DFT results

## Si: the Si(001) surface with 1 Cl, 1 Ge and 3 Si added, structure c5bc70
r2SCAN results
energy change from the start: -1.66 eV